DFT results

yttrium-doped bulk AlN in the graphite-like hexagonal phase (sheets held planar, 25% total doping on a cation basis, alternating doped and undoped sheets), Al36Y12N48 supercell, zero stress by r2SCAN (remark: the same calculation in HSE06 missed its lab check) → theoretical energy gap (counting any defect levels) 2.4 eV